Computed values

PBE+D3(BJ) gives rhombohedral AuGaSTe (R3m) (at 1 GPa) a V/N of 25.0 Å3/atom.
PBEsol gives GePb5C2 (R3m) a D_calc of 9.485 g cm⁻³, a ⟨dNN⟩ of 2.481 angstrom, a lattice parameter a of 3.674 angstrom, a lattice constant c of 50.90 angstrom and an average distance from the Pb site to its first coordination shell of 2.899 angstrom.
r²SCAN predicts that In2AlP2As (P3m1) (at 3 GPa) has a V/N of 23.8 Å3/atom.
LDA predicts that tetragonal Cs₃Tl₂Cl₅ (P4/mmm) (remark: doubtful: it includes the strain energy of another functional's geometry) has a formation energy from the elements of -1.65 eV per atom.
PET-OMat-S (machine-learned potential) predicts that trigonal ordered ZnSe₀.₅S₀.₅ (P3m1) (-1% uniaxial strain along [11-20]) has a strain energy of 0.547 meV per atom and a tension-positive uniaxial stress of -0.814 GPa.
PBE predicts that tetragonal SnCSi₆ (P4̄2m) (+2.25% uniaxial strain along [001]) has a strain energy of 3.195 meV per atom and a tension-positive uniaxial stress of 2.437 GPa.
PBE gives tetragonal TaNbN (P4/nmm) (+1% biaxial strain in the (110) plane) a density of states within about 0.2 eV of the Fermi energy of 0.573 states/eV per atom.
EAM (force field) predicts that rhombohedral PtCu₂Al₂ (R3m) (remark: doubtful: it relaxed to a cell whose proportions differ from the given one's by over 8%; without LO-TO splitting) has a highest Γ-point phonon frequency of 283 cm⁻¹.